{"formula": "substitutional Co on the Sc sublattice at the Σ3 (112)/[1-10] STGB in L1_2 Al3Sc", "case": "substituting on the most open Sc site, one solute atom per 1.64 nm²", "xc": "r2SCAN meta-GGA", "remark": "not checked against measurements", "segregation energy from a substitutional site in bulk Al3Sc (negative if bound) [eV]": -0.84}